Q: What does r²SCAN+rVV10//rev-vdW-DF2 give for dissociation of adsorbed CH2NH2 into adsorbed CH2NH and an adsorbed H atom on Si-terminated PtSi(011) (axes b < a < c) (remark: the same calculation in rev-vdW-DF2 missed its lab check)?
A: The activation barrier relative to the adsorbed reactant is 0.99 eV.

Task: estimate the r²SCAN-D4/SMD//B3LYP-D4 result for the hydrolytic cleavage of the Si-Si bond of Si(SiH3)F2-SiH3 in liquid water (cluster model for Si) (pure water, 3 explicit water molecules added, associative alternative to the lowest pathway identified) (remark: this method missed its lab check).
Answer: Gibbs energy of activation at 25 °C taken as the largest increase from the reactants or any preceding minimum 76.9 kJ/mol

Q: What does rev-vdW-DF2 give for further H atom added to Mo(110) with an existing H coverage of 4.6 atoms nm⁻² (supercell area of 1.75 nm²)?
A: The d_min(H–Mo), adsorbate H to surface Mo is 1.94 Å.

Q: What does transition-state theory on rev-vdW-DF2//r²SCAN+rVV10 give for tetrakis(dimethylamido)titanium adsorbed on a full inhibitor layer of acetylacetone (enol) (bound by Hacac → C5H7O2* + ½ H2; 2.5 per nm²) on bare Ru(0001) surface (surface cell area 1.57 nm²) (remark: not checked against measurements; with estimated vibrations)?
A: The E_a(molecular desorption, 250 °C) in the Arrhenius rate law is 0.67 eV, the log10[k_des,mol (s⁻¹)] at 150 °C is 10.8 and the log10[k_des,mol (s⁻¹)] at 250 °C is 12.4.

Q: What does optB88-vdW//rev-vdW-DF2 give for CH2OH* → HCHO* + H* on the Si-terminated TaSi2(10-12) surface (remark: the same calculation in rev-vdW-DF2 missed its lab check)?
A: The activation barrier relative to the adsorbed reactant is 0.78 eV.

Q: What does r²SCAN+rVV10 give for tetragonal Hf0.5Zr0.5O2 (P42/nmc) (lattice-matched to the polar phase's (101) plane under 0% biaxial strain, own minimum-energy orientation, cation disorder from a single Hf16Zr16O64 SQS) (remark: not checked against measurements)?
A: The shortest lattice parameter of the pseudocubic cell is 5.040 Å, the intermediate pseudo-cubic cell parameter is 5.072 Å and the longest pseudocubic lattice constant is 5.199 Å.

Q: What does vdW-DF2 give for SiHMe3 adsorbed on bare Co(0001) (coverage 1.19 per nm², reacted: split into SiC3H9 (on Co) and H (on Co), 1 Si-H bond opened) (remark: the same calculation in r2SCAN+rVV10 missed its lab check; other products may be lower)?
A: The reactive adsorption energy relative to the gas-phase molecule (negative = exothermic) is -0.48 eV.

Task: estimate the r²SCAN+rVV10 result for wurtzite-structure AlN containing 2.08 at.% lithium and 4.17 at.% titanium relative to total cations (fully relaxed, single Al45Ti2LiN48 SQS) (remark: not checked against measurements).
Answer: lattice constant a 3.117 Å and cell length c 4.971 Å

Q: What does B3LYP-D4/C-PCM with no outer waters give for [MoOF3(HF)(H2O)] (solvent: water) (distorted octahedral, S = 1/2)?
A: The harmonic frequency of the highest-energy normal mode is 3858 cm^-1.

Q: What does LDA + Landauer transport give for Mn solute at the fcc Rh Σ3 (111)[1-10] STGB (coherent twin) (dopant on Rh site, 5.33 dopant atoms/nm²) (remark: the same calculation in r2SCAN missed its lab check on pure metals' clean boundaries; what a magnetic solute adds depends strongly on the functional; may not be converged)?
A: The spin-up specific resistance is 0.265 fΩ m² and the RA_↓ is 0.645 fΩ m².

Task: estimate the scalar-relativistic LDA result for an isolated pair of neutral Zn and Mo atoms (lowest electronic state found, relative to the separate atoms) (remark: not checked against measurements).
Answer: two-body interaction energy at 0.3 Å separation 8031.0 eV, two-body interaction energy at 0.35 Å separation 5404.2 eV, two-body interaction energy at 0.4 Å separation 3740.6 eV, two-body interaction energy at 0.45 Å separation 2668.2 eV, two-body interaction energy at 0.5 Å separation 1964.2 eV and two-body interaction energy at 0.6 Å separation 1051.6 eV

Task: estimate the r²SCAN+rVV10 + harmonic transition-state theory on rescaled r²SCAN geometries and vibrations result for chlorine interstitial migration in tantalum heminitride (space group P-31m) (at rest Cl takes a site of N and pushes that atom out, in the fastest direction, within the (001) plane, under 1 bar each of HCl and H2, as if the solution stayed dilute and no compound formed) (remark: not checked against measurements; the lowest interstitial has a host atom off its site, which may take a high barrier to reach; the small cell strains the saddle, raising its energy; reaching this path from the most stable site may cost more).
Answer: base-10 logarithm of the permeability in atoms per meter per second at 100 °C -74.1, base-10 logarithm of the permeability in atoms per meter per second at 400 °C -33.8 and base-10 logarithm of the permeability in atoms per meter per second at 800 °C -15.1

Task: estimate the r²SCAN+rVV10 result for a regular Al-O bond near the interface of Al2O3 on Al0.25Ga0.75N(0001) (1.6 Å into the amorphous Al2O3 from interface 1, the Ga face, (0001), of Al0.25Ga0.75N against Al2O3, total charge 0, reaction: among the atoms of Al-O + HF, a step that breaks O-Al, Al-F, O-H and Al-F and forms O-H, O-Al, Al-F and Al-F) (remark: one path at one site in one model; a more direct path may be much lower; not checked against measurements).
Answer: forward activation energy 2.49 eV and reverse energy barrier 0.30 eV

Task: estimate the HSE06 on r²SCAN geometries result for an O vacancy (charge +1; the missing O was bonded to 4 In; nearest metals In at 1.9 Å, In at 2.2 Å, In at 2.7 Å, In at 2.7 Å and Zn at 3.1 Å) in indium zinc oxide (amorphous, 1 In per 1 Zn) (remark: not checked against measurements; a learned potential made the glass; it may ionize in a larger cell; this form is never the stable one in HSE06).
Answer: root-mean-square width of the entire electron spin resonance spectrum arising from indium, gallium and hydrogen hyperfine interactions 411.1 mT, standard deviation σ of the entire In, Ga and H hyperfine pattern in ESR after removing the nucleus with the largest contribution 51.3 mT and spin-density participation ratio normalised to a cell of about 160 atoms 0.050

Task: estimate the ωB97X-D3(BJ) result for gaseous Ir(Me-amd)(C2H4) (name: (N,N'-dimethylacetamidinato)(ethylene)iridium).
Answer: Hirshfeld partial charge on iridium 0.12 e, Hirshfeld charge on the N,N'-dimethylacetamidinato ligand 0.02 e and sum of Hirshfeld atomic charges over the ethylene ligand -0.14 e

Q: What does ωB97M(2)//PBE0-D3(BJ) give for the gas-phase reaction NiI2 + NH3 → NiI(NH2) + HI (remark: not checked against measurements)?
A: The reaction enthalpy at 298 K is 105.1 kJ/mol.

Task: estimate the HSE result for wurtzite AlN with substitutional Hf (8.33% of cations) and substitutional C (8.33% of anions) (fully relaxed, single Al44Hf4C4N44 SQS) (remark: the same calculation in r2SCAN+rVV10 missed its lab check).
Answer: high-frequency dielectric constant perpendicular to the c axis 4.57 and electronic contribution-only relative permittivity ε_∞,33, 3 ∥ c 4.88

Q: What does r²SCAN ΔSCF give for an O atom (neighbours Ga at 1.83 Å (which has 4 O), Ga at 1.88 Å (4 O), Zn at 2.02 Å (4 O)) in amorphous oxide with a metal composition of In:Ga:Zn = 1:3:2 (melt-quench model no. 5, without defects) (remark: not checked against measurements; a learned potential made the glass)?
A: The O 1s core-level shift (CLS) from the mean O binding energy in the pristine film is -0.13 eV.

Q: What does optB88-vdW//r²SCAN+rVV10 give for the reaction O-[C5H13O2Si]* + MoCl5 → O-MoCl4* + [C5H13O2Si]Cl* at a full inhibitor layer of trimethoxy(propyl)silane (bound by Si(nPr)(OMe)3 + H* → SiC5H13O2* + CH4O; 2.0 per nm²), less one molecule per cell, on amorphous TiO2 with 4.1 OH per 100 Å² of surface (surface cell area 1.46 nm²) (remark: not checked against measurements; one patch of a glass that a learned potential made)?
A: The reaction energy before product desorption, relative to the separated reactants is -1.31 eV.

Task: estimate the rev-vdW-DF2 result for fluorine replacing one aluminum atom in the outermost layer of the (110) surface of CoAl terminated by aluminum and cobalt (off-site relaxation of F).
Answer: h_F above the clean-surface top atomic plane 1.23 Å, Δr(F) relative to the lattice site 2.22 Å, distance between F and the closest Al atom 1.79 Å, distance between F and the closest Co atom 2.02 Å, q_Bader(F) -0.82 e and maximum relaxation distance of any host atom 0.12 Å

Task: estimate the ωB97X-D3(BJ) result for an intermediate of the gas-phase ligand exchange Cu(Me-amd) + BH3 → CuH + BH2N(C(CH3)(NCH3))(CH3) (singlet, with both the old and the new bonds; Me-amd: N,N'-dimethylacetamidinate).
Answer: B–N distance (bond formed in the reaction) 1.55 Å and boron-nitrogen bond order from Mayer analysis for the bond that the reaction forms 0.86

Q: What does r²SCAN-D4//PBE0-D3(BJ) give for the gas-phase reaction cyclo[CH(CH2CH3)CH2CH2CH2CH2CH2] → cyclo[CH(CH2)CH2CH2CH2CH2CH2] + CH3 (remark: not checked against measurements)?
A: The reaction enthalpy at 298 K is 335.2 kJ/mol.

Q: What does ωB97M-V//ωB97X-D3(BJ) give for the gas-phase dissociative ionization e⁻ + TeMe(vinyl) → TeMe⁺ + C2H3 + 2 e⁻ (remark: not checked against measurements)?
A: The E_th (thermochemical, 0 K) is 10.96 eV.

Task: estimate the PBE0-D3(BJ)//ωB97X-D3(BJ) result for the gas-phase abstraction Pt(CH3)2(cod) + H → Pt(cyclo[CH2CH2CHCHCH2CHCHCH])(CH3)2 + H2 (cod: 1,5-cyclooctadiene) (remark: the same calculation in ωB97M-V missed its lab check on transition metals' reaction enthalpies).
Answer: enthalpy of reaction at 298 K -56.9 kJ/mol